Simulation summary

crystal	space group	case	functional	remark	result	observed
orthorhombic Co$_{3}$Pd	Pmm2, no. 25	-	LDA	-	electronic DOS in a window of about ±0.4 eV centered on the Fermi energy 0.939 states/eV per atom; spin polarization ratio near the Fermi energy -54.63 %; largest on-site spin moment 1.723 μB	-
hexagonal WN	P$\bar{6}$m2, no. 187	V$_{N}^{×}$, calculated in a cell of 36 atoms	WC	-	electronic DOS in a window of about ±0.4 eV centered on the Fermi energy 0.472 states/eV per atom	-
hP12-WB2	P63/mmc	neutral B interstitial, 48-atom cell	r2SCAN+rVV10	-	electronic DOS in a window of about ±0.4 eV centered on the Fermi energy 0.257 states/eV per atom	-
TaW2MoN4	P3m1	neutral W-on-Mo antisite, 32-atom cell	r2SCAN+SOC	-	electronic DOS in a window of about ±0.4 eV centered on the Fermi energy 0.325 states/eV per atom	-
orthorhombic ordered Hf$_{1.5}$Ti$_{1.5}$CrN$_{4}$	Immm, no. 71	-	WC	-	electronic DOS in a window of about ±0.4 eV centered on the Fermi energy 0.408 states/eV per atom; spin polarization ratio near the Fermi energy 6.85 %; largest on-site spin moment 2.221 μB	-
Ni4Al3In	Im-3m	Ga substituting for In, 1 in 4	LDA	-	electronic DOS in a window of about ±0.4 eV centered on the Fermi energy 0.458 states/eV per atom	-
ordered W$_{0.5}$Mo$_{0.5}$Te$_{2}$	-	P$_{Te}$ (site 2 of 4) in a sheet, doped with 6.25% phosphorus	PBE	-	electronic DOS in a window of about ±0.4 eV centered on the Fermi energy 0.277 states/eV per atom	-
cubic ordered Zr$_{0.25}$Ti$_{0.75}$N	Pm$\bar{3}$m, no. 221	-	PBEsol	-	electronic DOS in a window of about ±0.4 eV centered on the Fermi energy 0.405 states/eV per atom	-
orthorhombic MnFePtNi$_{5}$	Pmm2, no. 25	-	r2SCAN	-	electronic DOS in a window of about ±0.4 eV centered on the Fermi energy 0.510 states/eV per atom; spin polarization ratio near the Fermi energy -36.77 %; largest on-site spin moment 3.673 μB	-
tetragonal LuTe$_{2}$	P4/nmm, no. 129	-	PBEsol	doubtful	electronic DOS in a window of about ±0.4 eV centered on the Fermi energy 0.149 states/eV per atom	-
tetragonal Au$_{2}$CuSn	P4mm, no. 99	-	MS2	-	electronic DOS in a window of about ±0.4 eV centered on the Fermi energy 0.275 states/eV per atom	-
Hf2GaSb3	P-4m2	W substituting for Hf, 12.5% W	r2SCAN	-	electronic DOS in a window of about ±0.4 eV centered on the Fermi energy 0.322 states/eV per atom	-
tetragonal ThGeTe	I4/mmm, no. 139	Sn$_{Ge}$, doped with 10% tin	r2SCAN	doubtful	electronic DOS in a window of about ±0.4 eV centered on the Fermi energy 0.204 states/eV per atom	-
trigonal TaWMo$_{2}$Se$_{8}$	P3m1, no. 156	-	GFN1-xTB (tight binding)	-	electronic DOS in a window of about ±0.4 eV centered on the Fermi energy 0.287 states/eV per atom	-
hexagonal ordered W$_{0.5}$Mo$_{0.5}$Ru$_{3}$	P$\bar{6}$m2, no. 187	N$_{i}^{×}$, calculated in a cell of 24 atoms	PBEsol	-	electronic DOS in a window of about ±0.4 eV centered on the Fermi energy 0.766 states/eV per atom	-
hexagonal ordered NbW$_{0.5}$Mo$_{0.5}$S$_{4}$	P$\bar{6}$m2, no. 187	Br$_{S}$ (site 1 of 4), 1 out of 24	rev-vdW-DF2	doubtful	electronic DOS in a window of about ±0.4 eV centered on the Fermi energy 0.328 states/eV per atom	-
ZnSnAs2	R3m	Te substituting for As (next to 1 Sn and 3 Zn), 1 in 14	LDA	-	electronic DOS in a window of about ±0.4 eV centered on the Fermi energy 0.142 states/eV per atom	-
RuB2	Pmmn	-	PBE	-	electronic DOS in a window of about ±0.4 eV centered on the Fermi energy 0.240 states/eV per atom	-
ZrTa4C5	R-3m	N substituting for C (site 2 of 3), 1 in 20	r2SCAN	-	electronic DOS in a window of about ±0.4 eV centered on the Fermi energy 0.280 states/eV per atom	-
cubic CaPd$_{3}$O$_{4}$	Pm$\bar{3}$n, no. 223	V$_{Ca}^{×}$, calculated in a cell of 32 atoms	SCAN	-	electronic DOS in a window of about ±0.4 eV centered on the Fermi energy 0.243 states/eV per atom	-
hexagonal TiMoN$_{2}$	P$\bar{6}$m2, no. 187	V$_{N}^{×}$, calculated in a cell of 36 atoms	r2SCAN	-	electronic DOS in a window of about ±0.4 eV centered on the Fermi energy 0.366 states/eV per atom	-
ZrAl3-type Pd3Tl	I4/mmm	neutral Pd vacancy (site 1 of 3), 32-atom cell	r2SCAN+D3(BJ)-ATM	-	electronic DOS in a window of about ±0.4 eV centered on the Fermi energy 0.383 states/eV per atom	-
(100) orthorhombic IrPtSi$_{2}$ surface	Pmn2$_{1}$, no. 31	5.3 Å thick layer	PBEsol	-	electronic DOS in a window of about ±0.4 eV centered on the Fermi energy 0.430 states/eV per atom	-
tetragonal Al	I4/mmm, no. 139	-	PBEsol	-	electronic DOS in a window of about ±0.4 eV centered on the Fermi energy 0.396 states/eV per atom; shear modulus (VRH average) 31.82 GPa; Hill-averaged Young's modulus 84.53 GPa; elastic stiffness constant C$_{11}$ 133.9 GPa; elastic stiffness constant C$_{12}$ 55.51 GPa; elastic stiffness constant C$_{13}$ 62.31 GPa	Al (fcc, Fm-3m): shear modulus 27 GPa, Young's modulus 68.9 GPa